Simulation summary

r²SCAN predicts that PdZn4Zr in P6/mmm has a formation energy of -0.4 eV/atom. HSE predicts that Rb2Re3S6 in C2/c has a computed band gap of 2.2 eV. r²SCAN predicts that Li3S6UY2 in C2/m has a nearest neighbours (Li–S) of 2.67 Å, a nearest neighbours (Y–S) of 2.74 Å and a nearest neighbours (U–S) of 2.80 Å. r²SCAN predicts that AgSe3Ta in Cmcm has an absorption of a small sphere in water (400 to 700 nm) of 5.9 μm²/μm³ and an absorption of a small sphere in water (700 to 1350 nm) of 1.6 μm²/μm³. r²SCAN+rVV10 predicts that Cu2GeTe2 in C2/c has a field gradient Vzz (Cu) of 4.83 ×10²¹ V/m², a field gradient's asymmetry (Cu) of 0.34, a quadrupole coupling size (Cu) of 25.7 MHz, a highest NQR line (Cu) of 13.1 MHz, a field gradient Vzz (Ge) of -5.65 ×10²¹ V/m² and a field gradient's asymmetry (Ge) of 0.83. r²SCAN gives Ba5Mg in P4/mmm a formation energy of 0.0 eV/atom. r²SCAN predicts that In4RhY5 in P4/mmm has a plasma frequency of 3.44 eV, a rms Fermi velocity of 4.87 ×10⁵ m/s, a resistivity times mean free path of 22.4 ×10⁻¹⁶ Ω m², a lowest plasma frequency of 2.00 eV, a highest plasma frequency of 3.97 eV and a resistivity times mean free path along best axis of 17.3 ×10⁻¹⁶ Ω m². r²SCAN shifted to the HSE06 gap gives KRbS4Sc2 in P-6m2 a refractive index at long wavelengths of 2.24, an electronic permittivity of 5.03, a refractive index at 589 nm of 2.37, a birefringence at long wavelengths of 0.126, a birefringence at 589 nm of 0.168 and a Abbe number of 13. HSE gives La2N2S in C2/c a computed band gap of 1.3 eV. r²SCAN + spin-orbit coupling predicts that CaMg(HAsO4)2·2H2O in P-1 has a valence spin splitting of 0.00 meV, a valence spin splitting coefficient α of 0.00 eV Å, a conduction spin splitting of 0.00 meV and a conduction spin splitting coefficient α of 0.00 eV Å. HSE predicts that Na2Cu2PuS4 in C2/m has a computed least direct gap of 1.06 eV. r²SCAN+rVV10 shifted to the HSE06 gap gives Cs2HBr in R3m an onset of direct absorption at 1 per μm of 4.07 eV, a computed onset above band gap of 0.11 eV, an onset of direct absorption at 10 per μm of 4.75 eV, a direct absorption at 589 nm of 0.00 per μm and an efficiency of an ideal solar cell 0.5 μm thick by direct absorption of 0.0 %. r²SCAN shifted to the HSE06 gap gives sodium ditungstate in Cmc2_1 a refractive index at 589 nm (along a) of 2.17, a refractive index at 589 nm (along b) of 2.15 and a refractive index at 589 nm (along c) of 2.22. r²SCAN+U shifted to the HSE06 gap gives HfVO4 in C2/m an onset of direct absorption at 1 per μm of 3.12 eV, a computed onset above band gap of 0.09 eV, an onset of direct absorption at 10 per μm of 5.24 eV, a direct absorption at 589 nm of 0.00 per μm and an efficiency of an ideal solar cell 0.5 μm thick by direct absorption of 3.2 %. r²SCAN+rVV10 gives AcLaNa2Te4 in P2/m a mean Bader basin volume (Na) of 10.5 Å³, a mean Bader basin volume (La) of 23.8 Å³, a mean Bader basin volume (Ac) of 27.1 Å³ and a mean Bader basin volume (Te) of 52.5 Å³. r²SCAN+rVV10 gives Cs2NpO2Se2 in C2/m an electron effective mass of 3.40 m_e.